1. Ga<sub>5</sub>P<sub>3</sub>Se<sub>3</sub> (Pmm2): r2SCAN meta-GGA average electron effective mass 0.22 mₑ
2. Be<sub>3</sub>HgS<sub>3</sub>Se (R3m): r2SCAN meta-GGA average electron effective mass 0.37 mₑ